First-principles data

Calculations on an additional zinc atom in the amorphous Y2O3 matrix (charge 0 e, most stable site in each amorphous cell, cell-averaged) with r2SCAN meta-GGA (remark: this method missed its lab check; a learned potential made the glass) yield a distance from Zn to its nearest atom of 2.02 Å.
With r2SCAN meta-GGA, we obtain for an Zn atom added to borophosphosilicate glass (3 B : 2 P : 14 Si) (charge 0 e, most stable site in each amorphous cell, cell-averaged) (remark: this method missed its lab check; the glass is a bond-switching model) a distance from Zn to its nearest atom of 1.85 Å.